Simulation summary

[MACE-MPA-0 (machine-learned potential)] HfNb2MoN4 (space group P2/m), biaxial ε∥ = +1%, (001) plane: strain energy per atom = 3.584 meV per atom, direction-averaged in-plane stress σip (positive for tension) = 5.013 GPa
[PET-OMat-S (machine-learned potential)] CdZn3S4 (space group P3m1), -2.4% uniaxial strain along [1-100]: strain energy per atom = 2.915 meV per atom, uniaxial stress (tension positive) = -1.782 GPa
[PBEsol] GeSi3O8 (space group P2/m), +2% biaxial strain in the (010) plane: volume = 8.5 Å^3/atom
[MS2] Janus PtSSe (space group P3m1) (remark: doubtful): D(E) averaged from about 0.2 eV below to about 0.2 eV above EF = 0.097 states/eV per atom